Calculated properties

Crystal & Symmetry & Functional & Maximum longitudinal piezoelectric modulus e [C m⁻²] & Maximum d$_{33}$ over all directions [pC/N] & Largest shear piezoelectric strain coefficient [pC/N] & Hydrostatic piezoelectric strain coefficient (magnitude) [pC/N] & Largest longitudinal piezoelectric voltage constant [mV m/N] & Maximum k_t² [%] \\
\hline
ordered MgTe$_{0.5}$Se$_{0.5}$ & R3m & r²SCAN+rVV10 and r²SCAN & 0.25 & 5.2 & 8.5 & 0.5 & 81.7 & 1.3 \\